First-principles data

MACE-MPA-0 (machine-learned potential) run on orthorhombic PtCo₂PdNi₄ [#47] finished: lowest optical phonon at the zone centre (negative if imaginary) = 103.0 cm⁻¹
DFT (PBEsol) run on orthorhombic W₅Mn [#65] finished: lowest optical phonon at the zone centre (negative if imaginary) = 113.2 cm⁻¹